Calculated properties

We ran r2SCAN+rVV10 on a bilayer of GaSe-type Ga2SSe (S-Ga-Ga-Se from the bottom) on GaS with its upper layer shifted 5/6 of the cell's long diagonal from AbbA AccA stacking (sites lettered from the bottom, anions in capitals, strained to a common lattice, AbbA BaaB is at 1/3) (remark: not checked against measurements) and found that its energy relative to AbbA BaaB stacking is 42.71 meV per unit cell, its distance from the top atomic plane of the lower layer to the bottom atomic plane of the upper layer is 3.548 angstrom and its potential step (top vacuum minus bottom vacuum) is 214.6 mV.
We ran r2SCAN + harmonic transition-state theory on C migration by the interstitial mechanism in Hf (P63/mmc) (in the fastest direction, nearly isotropic) (remark: this method missed its lab check on diffusivities) and found that its log10 diffusivity (m²/s, T = 100 °C) is -44.7, its log10 diffusivity (m²/s, T = 400 °C) is -27.3, its log10 diffusivity (m²/s, T = 800 °C) is -19.2, its activation energy for diffusion from the Arrhenius slope at 400 °C is 2.91 eV and its log₁₀ of the diffusivity prefactor in m²/s at 400 °C is -5.5.
When an In atom (bonded to 5 O; 3.74 Å from the defect) at interstitial H (charge +1; as a hydroxyl; nearest metals Ga at 2.3 Å, Ga at 2.5 Å, In at 2.7 Å, In at 2.8 Å and Ga at 3.3 Å) in amorphous In-Ga mixed oxide with a molar In-to-Ga ratio of 1:1 is calculated with r2SCAN meta-GGA (remark: such values missed their lab check, which had only other elements; a learned potential made the glass; includes a lasting rearrangement of the glass; the sign means little, as η is near 1), the ¹¹⁵In quadrupole coupling C_Q (eQV_zz/h) is 128 MHz and the η_Q is 0.94.
We ran transition-state theory on rev-vdW-DF2//r2SCAN+rVV10 on the reaction O-InMe2* + O3 → O-InMe(CH2-OOOH)* (oxidant's insertion; following O-H* + InMe3 → O-InMe2* + CH4; the grafted In is bonded to one O and one OH of the surface) on hydroxylated cubic bixbyite In2O3(111) with 3.4 bridging OH groups per nm² (in-plane supercell area 1.78 nm²) (remark: not checked against measurements; a higher saddle may lie on the way; a lower path may exist; one determinant describes ozone poorly) and found that its base-10 logarithm of the per-site rate (s⁻¹, per free site) of barrier crossing from the gas at 1 Torr and 100 °C is -1.4, its base-10 logarithm of the per-site rate (s⁻¹, per free site) of barrier crossing from the gas at 1 Torr and 200 °C is -0.8, its base-10 logarithm of the per-site rate (s⁻¹, per free site) of barrier crossing from the gas at 1 Torr and 300 °C is -0.4, its base-10 logarithm of the per-site rate (s⁻¹, per free site) of barrier crossing from the gas at 1 Torr and 400 °C is 0.0, its log10 of the rate constant in s⁻¹ from the adsorbed state at 100 °C is 4.9 and its log10 of the rate constant in s⁻¹ from the adsorbed state at 200 °C is 6.8.
When Al on Si's site next to Y on Hf's site in HfSiO4 (I41/amd) (charge -1, spin 1/2, about Cs symmetry, nucleus: Hf with 8 O at 2.09 to 2.26 Å, 2.26 Å from the atom with the most spin) is calculated with HSE06 hybrid DFT (remark: the isotropic part lacks core polarization), the ¹⁷⁷Hf Fermi contact hyperfine interaction is -13.4 MHz and the ¹⁷⁷Hf dipolar HFC A_dip (A∥ = A_iso + 2A_dip) is -0.58 MHz.
When an added Rh atom in a-Zr2Al2O7 (q = +3 e, Fermi level in mid-gap, arithmetic mean over the global-minimum sites of the cells) is calculated with DD-PBE0 on r2SCAN geometries (remark: not checked against measurements; a learned potential made the glass), the E_sol (ref. free Rh atom) is -2.06 eV.
When an individual Fe atom on the (100) surface of W is calculated with transition-state theory on RPBE with r2SCAN+rVV10's prefactor (remark: the same calculation in r2SCAN+rVV10 missed its lab check on barriers), the hop frequency per pathway in the easiest direction at 25 °C is 2.5e-06 s⁻¹, the hop frequency per pathway in the easiest direction at 100 °C is 0.012 s⁻¹, the hop frequency per pathway in the easiest direction at 250 °C is 180 s⁻¹ and the hop frequency per pathway in the easiest direction at 400 °C is 38000 s⁻¹.
We ran LAK with a full core hole on r2SCAN geometries on an O atom (neighbours Ga at 1.87 Å (which has 4 O), Zn at 1.97 Å (4 O), Zn at 2.00 Å (4 O), In at 2.20 Å (6 O)) in amorphous InGaZnO4 cooled from the melt at 3 K/ps (quenched structure 7, no defects, broadening of 1 eV, energy axis shifted so the ZnO peak matches experiment) (remark: such values missed their lab check; a learned potential made the glass) and found that its E_onset (O K-edge, σ = 0.25 Mb) is 532.83 eV, its center of gravity of the O K-edge absorption from 528 to 548 eV is 538.55 eV, its oxygen K-edge absorption peak energy (1st of 3 peaks) is 534.7 eV, its position of the 2nd of 3 oxygen K-edge absorption peaks is 537.6 eV and its O K-edge photoabsorption peak location (no. 3 of 3) is 545.4 eV.
We ran HSE06 hybrid DFT on W on Hf's site next to Y on Zr's site in HfZrO4 (Pc) (polar orthorhombic phase, Hf and Zr in alternate (001) planes, charge -1, spin 1, about C1 symmetry, nucleus: Hf with 7 O at 2.05 to 2.24 Å, 3.52 Å from the atom with the most spin) (remark: hardly checked against measurements for such a metal; the isotropic part lacks core polarization) and found that its ¹⁷⁷Hf A-tensor eigenvalue of smallest magnitude is 5.06 MHz, its principal component of A(¹⁷⁷Hf) with the second-largest magnitude is 5.29 MHz and its ¹⁷⁷Hf A-tensor eigenvalue of largest magnitude is 6.12 MHz.
When CH3CHOH/Rh(111) with 1.9 acac nm⁻² preadsorbed (1.57 nm² cell, acac: acetylacetonate) is calculated with optB88-vdW//rev-vdW-DF2 (remark: the same calculation in rev-vdW-DF2 missed its lab check on clean surfaces; the clean surface's cell may differ in width), the change in adsorption energy relative to the clean surface (positive = weaker binding) is 0.07 eV.
We ran PBEsol ΔSCF on r2SCAN+rVV10 geometries on a C atom (bonded to 3 H and C; one of 2 alike) of intact adsorbed acetylacetone (enol) on clean Ta(110) (areal coverage of 0.81 per square nanometer) (remark: not checked against measurements) and found that its core-level C 1s binding-energy shift (relative to C bonded to 3 H and C in gaseous Hacac, a mean over 2 such atoms, after adding the adsorbate-free surface's work function) is -1.17 eV.
When a cadmium-on-aluminum substitution in Al3 Nb1 (I4/mmm) (most stable of the symmetry-inequivalent sites) is calculated with RPBE on r2SCAN geometries (remark: not checked against measurements), the solution energy of Cd relative to bulk Cd and bulk Al is 1.23 eV.
We ran r2SCAN meta-GGA on ruthenium at an interstitial site in C-type Sc2O3 (remark: this charge state isn't settled) and found that its Bader charge on Ru for defect charge state q = +5 is 1.94 e.
We ran ωB97M-V/C-PCM//B3LYP-D4 on aqueous-phase scission of the tantalum–oxygen bond in TaO(OH)2-OTaO(OH)2 (a molecular model for Ta2O5) by the HF2⁻ ion (with 6 extra explicit water molecules and 1 M etchant, route where the new group first attaches to the metal) (remark: this method missed its lab check; the change with temperature is unreliable; rough, as its top isn't a saddle; the metal has fewer neighbors than in many solids, so may react far more easily than its film; the metal may hold too few waters; ωB97M-V's barriers on metals are below measured ones; forms with a further bridge, which can be much lower, were left out) and found that its log10(k_Eyring/s⁻¹) per bond at 80 °C with 1 mol/L etchant is -0.6.
When disorder due to antisite defects in Si1 Ti1 (Pnma) (long-range order parameter S = 0.90 (S = 1 fully ordered, S = 0 fully random), ferromagnetic starting moments) is calculated with GGA-PBEsol (remark: relaxed without spin), the root mean square deviation (RMSD) of atomic positions from the lattice sites is 0.19 angstrom and the ε_max, largest principal strain against the volume-matched perfect crystal, in any cell, ±2 pp is 1.4 %.
When a molybdenum-on-lead substitution in rocksalt PbSe (Fm-3m) is calculated with r2SCAN+rVV10, the d_NN(Mo–Se) at q = +2 is 2.66 angstrom, the off-center distance of the Mo dopant, charge state +2 is 0.01 angstrom, the d_NN(Mo–Se) at q = +1 is 2.69 angstrom and the off-center distance of the Mo dopant, charge state +1 is 0.02 angstrom.